compound & symmetry & theory & minimum plasma frequency over polarization directions [eV] & second-highest principal plasma energy divided by the highest & solar-weighted absorptance of a planar surface [%] & visible light transmission (VLT) at 10 nm film thickness [%] & Q$_{LSP}$ (−ε′/ε″) at 633 nm & reflectance at 633 nm [%] \\
\hline
tetragonal Tl$_{2}$HgInO$_{4}$ & P4/mmm, tetragonal & DFT-r2SCAN & 5.14 & 0.99 & 44 & 89 & 0.99 & 43 \\